| compound | symmetry | case | method | remark | result |
|---|---|---|---|---|---|
| C12H12N2O6 | P-1, No. 2 | - | r2SCAN+rVV10 | - | mean force-constant self-term for C 832 N/m; mean force-constant self-term for H 225 N/m; mean force-constant self-term for O 462 N/m; mean force-constant self-term for N 833 N/m |
| Heusler ScNi2Al | - | - | r2SCAN | - | phonon free energy Fph(50 K) 37 meV atom⁻¹; phonon free energy Fph(100 K) 35 meV atom⁻¹; phonon free energy Fph(200 K) 20 meV atom⁻¹; phonon free energy Fph(298 K) -5 meV atom⁻¹; phonon free energy Fph(600 K) -124 meV atom⁻¹; phonon free energy Fph(1000 K) -341 meV atom⁻¹ |
| ZrGeF6 | P2/c, No. 13 | positive charge carriers (holes) | r2SCAN + spin-orbit coupling | - | max. power factor/τ (T = 300 K) 10 ×10¹⁰ W/(m K² s); max. power factor/τ (T = 600 K) 16 ×10¹⁰ W/(m K² s); max. power factor/τ (T = 900 K) 18 ×10¹⁰ W/(m K² s) |
| CdBeS2 | I-42d, No. 122 | at 600 kelvin | r2SCAN | - | intragrain lattice thermal conductivity along a for a grain size of 100 nm 2.3 W/m-K; single-grain lattice thermal conductivity κl (b axis, 100 nm grain) 2.3 W/m-K; lattice thermal conductivity κL of an individual 100 nm crystallite along the c axis 1.8 W/m-K |
| Y2Pt2O7 | Fd-3m | - | r2SCAN | - | phonon free energy Fph(50 K) 70 meV atom⁻¹; phonon free energy Fph(100 K) 69 meV atom⁻¹; phonon free energy Fph(200 K) 61 meV atom⁻¹; phonon free energy Fph(298 K) 46 meV atom⁻¹; phonon free energy Fph(600 K) -35 meV atom⁻¹; phonon free energy Fph(1000 K) -197 meV atom⁻¹ |
| MgTiRhGa | F-43m | at 300 K | r2SCAN | - | cubic anharmonic force as a percentage of the harmonic force at classical thermal displacements 13; four-phonon scattering as a percentage of all scattering of heat-carrying phonons 7; Wigner coherence term as a percentage of total κL 4 |
| PtC4N2H16Cl6 | Immm | - | r2SCAN+rVV10 | has imaginary modes | maximum imaginary frequency in the phonon spectrum (given as negative) -63 cm^-1; high-frequency edge of the phonon DOS 3380 cm^-1; highest LO phonon frequency at Γ 3380 cm^-1 |
| Co2(OH)3Br | C2/m | at 300 K | r2SCAN+U | - | intragrain lattice thermal conductivity along a for a grain size of 100 nm 4.2 W/m-K; single-grain lattice thermal conductivity κl (b axis, 100 nm grain) 2.8 W/m-K; lattice thermal conductivity κL of an individual 100 nm crystallite along the c axis 3.7 W/m-K |